DFT results

- Au2AgSn (Cmcm): PBEsol lattice constant a 5.894 Å, lattice constant b 10.25 Å, lattice constant c 4.928 Å, density 13.85 g/cm³, mean distance to the nearest neighbour 2.866 Å, shortest distance between two atoms 2.856 Å
- GeSi5N8 (R-3m), neutral N vacancy (V_N) (next to 4 Si), 28-atom cell, chemical potentials of the pure elements: PBE formation energy 4.91 eV
- PbSnTe2 (R-3m): LDA lattice constant a 4.464 Å, lattice constant c 21.91 Å, density 7.656 g/cm³, mean distance to the nearest neighbour 3.142 Å, shortest distance between two atoms 3.126 Å
- wurtzite InN (P63mc), (10-10) surface, 6.2 Å film: rSCAN ionization energy 5.44 eV
- β-Ge3N4 (P63/m), (0001) surface, 6.2 Å film: PET-OMat-S+D3(BJ) (machine-learned potential) surface energy 2.18 J/m²
- layered hexagonal aluminum nitride, (0001) surface, slab thickness = 10.5 Å: HSE06@PBE calculated band gap 4.49 eV; vs experiment: bulk AlN (2H, P63mc): band gap = 6.2 eV (300 K)
- Sc2GaBi3 (P-6m2), neutral Bi vacancy (V_Bi) (6-fold site), 24-atom cell, chemical potentials of the pure elements: WC (remark: doubtful: it includes the strain energy of another functional's geometry) formation energy 2.78 eV
- beta-GaAlO3, Cl dopant on an O site (Cl_O) (next to 3 Al and 1 Ga), with 16.7% chlorine: PBE+D3(BJ) (remark: doubtful: the k-mesh, or the interpolation on it, may be too coarse) net spin moment of the cell 0.104 μB, largest spin moment on one atom 0.012 μB
- BiSbSTe2 (C2/m), sheet, 2 layers: PET-OMat-S+D3(BJ) (machine-learned potential) cleavage energy 0.36 J/m²
- Sc2TaNbO8 (Immm), (001) surface, slab thickness = 10.3 Å: RPBE electron affinity 4.74 eV
- TiTaC2 (R-3m), (10-10) surface, 4.5 Å film: PBEsol work function 4.36 eV
- WMoS2Se2 (Cm): PET-OMat-S+D3(BJ) (machine-learned potential) formation energy -0.79 eV per atom
- ZrSiN2F2, film, in (010) orientation,, thickness ≈ 7 Å, indices referred to the ordered cell, Cl substituted for the outermost F: PW91 calculated smallest direct gap 2.853 eV
- rock-salt BaS (Fm-3m), (110) surface, 6.7 Å film: revPBE+D3 electron affinity 1.47 eV; vs experiment: BaS (cubic, Fm-3m): electron affinity = 0.84 eV (800 K)
- silver gallium telluride (I-42d), (110) surface, slab thickness = 4.4 Å: PBE ionization energy 5.23 eV
- CaAg (Cmcm), (100) surface, slab thickness = 8.2 Å: PBE work function 2.91 eV
- selenium (P3121), substitutional I impurity (I_Se), (0001)-oriented, in-plane biaxial strain of -1%, 1 of 27 sites doped: SevenNet-0 (machine-learned potential) substitution energy -0.03 eV
- Pt3Ag2 (C2/m), (001) surface, slab thickness = 4.5 Å: PBEsol work function 4.51 eV
- Pb6S5Se (C2/m), (100) surface, slab thickness = 19.2 Å: RPBE (remark: doubtful: it includes the strain energy of another functional's geometry) surface energy 0.24 J/m²
- hafnium silicate (I-4m2), neutral Si antisite on the Hf site (Si_Hf), 24-atom supercell, +1% in-plane biaxial strain, (001)-oriented in the ordered crystal's frame, pure-element reservoirs: MACE-MPA-0 (machine-learned potential) formation energy 2.72 eV
- Cs2GeCl6, (111) film, about 11 Å thick, with Li for the outermost Cs: LDA ionization energy 7.82 eV
- InGaAlAs3 (P3m1), (11-20) surface, slab thickness = 4.1 Å: PBEsol+D3 calculated smallest direct gap 1.735 eV
- BaSeS (Cc), (010) surface, slab thickness = 7.4 Å: PBE electron affinity 2.73 eV
- germanium difluoride (P41212): HSE06@PBE calculated band gap 5.04 eV